r²SCAN run on YNi2Al3 (space group Cmcm) finished: average Bader charge of Y = 1.56 e, average Bader charge of Ni = -2.57 e, average Bader charge of Al = 1.19 e